Simulation summary

- SnC2N2Se2 in P-1: DSH calculated E_g 3.43 eV
- LaLiCdAs2 in P3m1: vdW-DF2 volume per atom 26.5 Å³ per atom